3C-SiC (F-43m) with Te on 6.25% of the Si sites (3.0×10²¹ cm⁻³), periodic array of neutral dopants, at the undoped r2SCAN lattice, no spin-orbit coupling | TASK on r²SCAN geometries (remark: the same calculation in HSE06 missed its lab check) | m*_opt (electrons) 0.454 m0 | unscreened plasma energy ħω_p 4.29 eV
the gas-phase reaction SiH3Cl + H2O → SiH2Cl(OH) + H2 | transition-state theory on ωB97M-V//PBE0-D3(BJ) (remark: not checked against measurements; the barrier from the reactants' complex may be much higher) | log10(k′/s⁻¹), with k′ the pseudo-first-order rate constant at 100 Pa co-reactant and 200 °C -11.3 | log10(k′/s⁻¹), with k′ the pseudo-first-order rate constant at 100 Pa co-reactant and 300 °C -8.7 | log10(k′/s⁻¹), with k′ the pseudo-first-order rate constant at 100 Pa co-reactant and 400 °C -7.0
amorphous MgSiO3, reaction Si-O + HF → Si-F + H-O of one molecule with one Si-O bond, at one 1.7 Å bond picked as typical, with the attacked Si bonded to 4 O, and the leaving O to 2 Si and 1 Mg at angles of 110° and 111° to the bond | PBE0-D3(BJ) on r²SCAN+rVV10 geometries (remark: the same calculation in r2SCAN+rVV10 missed its lab check on reaction energies; a learned potential made the glass; other bonds change too; the search is unsure in glasses with a metal; the search may have missed a lower form) | product-state energy with the free molecule plus empty glass as the zero of energy (negative = more stable) -0.82 eV
the reaction CHCHC(C)O* → CCHC(C)O* + H* on Mo(321) | harmonic transition-state theory on RPBE//rev-vdW-DF2 | log₁₀ of the forward rate constant kf (s⁻¹) at 200 °C 9.6 | log₁₀ of the forward rate constant kf (s⁻¹) at 300 °C 10.3 | log₁₀ of the forward rate constant kf (s⁻¹) at 400 °C 10.7 | lg(k_rev/s⁻¹) at 300 °C, site-normalised, unit coverages 6.1
clean Cu(110) surface, butanethiol adsorbed, supercell area of 1.08 nm² | RPBE//r²SCAN+rVV10 (remark: not checked against measurements) | molecular ΔE_ads (negative for binding) 0.05 eV
O vacancy in amorphous In–Zn–O with a cation ratio In:Zn of 1:5, number of atoms: 150, sample index: 1 | DFT (r2SCAN) (remark: a learned potential made the glass; not checked against measurements) | E_mean over all locally relaxed O sites − E_min (lowest found), charge state +2 1.45 eV | σE over all O sites (q = +2, each only locally relaxed) 0.49 eV
clean Ir(111) surface, Si atom (bonded to 2 N and 2 C) of intact adsorbed SiMe2(NMe2)2, surface coverage 0.98 nm⁻² | r²SCAN on r²SCAN+rVV10 geometries | Bader effective charge of silicon in the ground state 2.88 e
amorphous Si3N4, surface groups: 4.3 NH2/nm² + 4.3 NH/nm², bis(ethylcyclopentadienyl)ruthenium adsorbed on a full inhibitor layer of 2,2,6,6-tetramethyl-3,5-heptanedione (enol) (bound by Hthd + NH2* → C11H19O2* + NH3; 1.7 per nm²), less one molecule per cell,, supercell area of 1.16 nm² | optB88-vdW//r²SCAN+rVV10 (remark: not checked against measurements; crowded by its periodic images; one patch of a glass that a learned potential made; the reference layer relaxed to a lower form; the slab has a lower form) | molecular ΔE_ads (negative for binding) -1.35 eV
polar orthorhombic (Pca21) HfO2 with Cr on 6.25% of the cation sites and compensating vacancies on 1.56% of the O sites, fully relaxed, one Hf30Cr2O63 special quasirandom structure (SQS), single-domain, x_1 along the long axis and x_3 along P, with P referenced to fluorite | DFT (LDA) (remark: not checked against measurements) | elastic stiffness constant C11 397 GPa | elastic stiffness constant C22 402 GPa | elastic stiffness constant C33 382 GPa | elastic stiffness constant C23 138 GPa | elastic stiffness constant C13 130 GPa | elastic stiffness constant C12 164 GPa
the gas-phase dissociative electron attachment e⁻ + AlMe2(OH) → AlMe2⁻ + OH | r²SCAN-D4//ωB97X-D3(BJ) (remark: not checked against measurements) | thermodynamic threshold (T = 0 K) 4.70 eV
Se–Mo pair (neutral atoms, isolated), lowest state found, referenced to the free atoms | scalar-relativistic Hartree-Fock (remark: not checked against measurements) | interaction energy at a separation of 2.2 Å -0.485 eV
the gas-phase dissociative ionization e⁻ + BH2(SMe) → BH(SMe)⁺ + H + 2 e⁻ | CCSD(T)//ωB97X-D3(BJ) (remark: not checked against measurements) | thermodynamic threshold (T = 0 K) 11.53 eV
GaInO4Zn (P2/m), Co_{i} diffusion, with its cations ordered, path: the lowest for long-range travel along one line, charge +2 | hybrid DFT (HSE06) (remark: a rival form or path lies close; not checked against measurements) | volume of migration, defined as +∂Em/∂p -1.3 Å3
N_O in amorphous Ga-Zn oxide (Ga:Zn = 1:2), oxygen position formerly bound to one gallium (1.82 Å) and two zinc atoms (1.92, 1.99 Å) | HISS (remark: a learned potential made the glass; not checked against measurements, and a related check on crystals missed; one site in one model) | energy change on filling the oxygen vacancy from ½N2 (charge 0 before and -1 after, Fermi level at the conduction band edge, negative if favourable) -0.63 eV | energy change on filling the oxygen vacancy from ½N2 (charge +2 before and -1 after, Fermi level at the conduction band edge, negative if favourable) -2.57 eV
fluorinated wurtzite ZnO(10-10), with 11.9 F per nm² | HSE06 ΔSCF on r²SCAN+rVV10 geometries (remark: its lab check passed, but had no case like this; the surface is metastable, as it has a lower form; its calibration, in a metal, may not carry over) | BE(Zn 2p3/2) relative to E_vac for interior atoms ~6 Å beneath the surface (single-line experimental calibration) 1028.14 eV
4H-CSi (P6_3mc), hydrogen interstitial, 4H polytype, charge 0, spin 1/2, about C3v symmetry, nucleus: H with 3 Si at 1.94 Å and 3 C at 2.09 to 2.10 Å, part of the defect and with the most spin | hybrid DFT (HSE06) (remark: this charge is never the stable one) | A_iso(¹H) 1054 MHz | electron–nuclear dipolar coupling A_dip of ¹H (A∥ = A_iso + 2A_dip) 0.08 MHz | spin-up minus spin-down electron count in the atom's Voronoi cell 0.482 electrons | l = 0 projected spin population in the atom's PAW sphere 0.275 electrons | p-projected spin magnetization within the atom's PAW sphere 0.002 electrons
gas-phase reaction Zr(NMe2)4(OMe2) → Zr(NMe2)4 + Me2O | CCSD(T)//PBE0-D3(BJ) (remark: not checked against measurements) | DH_298 (bond dissociation enthalpy) 48.1 kJ mol⁻¹
Sn interstitial in hydrogenated amorphous silicon nitride (a-SiN:H, 20 at.% H), in the 0 charge state, mean over the most stable site of each cell | HSE06 on r²SCAN geometries (remark: not checked against measurements; the glass is a bond-switching model; the guest binds to a flaw of the glass in some cells) | solution energy relative to an isolated Sn atom -1.26 eV
dissociative electron capture by SeCl to give Se + Cl⁻ in the gas phase | PBE0-D3(BJ)//ωB97X-D3(BJ) (remark: not checked against measurements) | thermodynamic threshold (T = 0 K) -0.70 eV
H-terminated Si(100)-(2×1) (one H per dimer atom), band of the Si-H stretch of SiH bonded to three Si (4 modes per cell) at the reacting site before the step Si-H* + SiCl4 → Si-SiCl3* + HCl, simulation cell of 1.2 nm² | r²SCAN+rVV10 (remark: not checked against measurements; this method's intensities are noisy on Si and Ge, and weak ones by twofold or more) | per-cell infrared absorption intensity for light polarized normal to the surface 75 km/mol
ferroelectric Pca2_1 ZrO2(001) film sandwiched between Al(111) electrodes under short-circuit conditions, sharp-interface monodomain model, 8 cation planes, fcc Al strained to the film's in-plane cell, cubic fluorite reference for P | r²SCAN+rVV10 (remark: not checked against measurements) | minor principal strain imposed on the electrode to fit the film (positive in tension) -6.5 % | algebraically larger principal strain of the electrode made commensurate with the film (compression negative) 3.7 %
m-HfO2, nitrogen–aluminum defect pair (N_{O}–Al_{Hf}), charge +1, spin 1/2, on the O site with 3 Hf at a mean 2.08 Å, about C1 symmetry, nucleus: Hf with 6 O at 2.06 to 2.24 Å and 1 N at 2.14 Å, 2.14 Å from the atom with the most spin | r²SCAN on HSE06 geometries (remark: this charge is never the stable one; the isotropic part lacks core polarization) | isotropic hyperfine coupling constant of ¹⁷⁷Hf -14.7 MHz | b(¹⁷⁷Hf) in A∥ = a + 2b -0.73 MHz
gaseous ReI, name: rhenium monoiodide | ωB97M-V without VV10//ωB97X-D3(BJ) (remark: a ground state's spin is unsure) | net dipole moment 2.10 D
alpha-quartz SiO2 (P3221), Al on Si's site next to S on O's site, charge -1, atom: Al with 3 O at 1.71 to 1.73 Å and 1 S at 2.21 Å, part of the defect | r²SCAN ΔSCF (remark: such values missed their lab check, which had only other elements) | ΔEB(Al 2p) relative to Al_Si (q = -1) 0.09 eV | Al 2p initial-state CLS vs. Al_Si (q = -1) 0.41 eV | final-state relaxation contribution to the Al 2p BE shift (reference: Al on the Si sublattice at charge -1) -0.32 eV